crystal  space group  system  method  remark  result
VFe6Ga intermetallic  P4/mmm, No. 123  Cd_Ga, 1 in 4  DFT (r2SCAN)  doubtful  substitutional energy 1.7 eV
TiAu4 intermetallic  I4/m, No. 87  (100) facet, 9.7 Å film  MS-B86bl  -  calculated energy band gap 0.0 eV
NbVO5 (niobium vanadium oxide)  P21/m, No. 11  -  hybrid DFT (HSE06)  -  formation enthalpy -2.5 eV per atom
Cs2CdAsH  P21/m, No. 11  -  DFT-PBEsol  -  Hill-averaged shear modulus G_H 7.45 GPa; polycrystalline Young's modulus (Hill) 19.27 GPa; ν_H 0.292; aggregate compressional wave velocity V_P 2.365 km s⁻¹; v_t (polycrystal) 1.281 km s⁻¹
TaTiSi2 (tantalum titanium silicide)  R-3m, No. 166  (11-20) facet, 5.4 Å film  BLYP  -  workfunction 3.9 eV
Ti5Ru6Al intermetallic  Immm, No. 71  (001) facet, 19.3 Å film  DFT (r2SCAN)  -  specific surface energy 2.9 J m-2
FrAlGe  P4/nmm  -  PET-MAD-S 1.6 (machine-learned potential)  doubtful: it relaxed to a cell whose proportions differ from the given one's by over 8%; without LO-TO splitting  top zone-centre optical mode 312 cm-1
Sc2Fe3RuC2P2  Cm, No. 8  -  vdW-DF2  -  calculated energy band gap 0.0 eV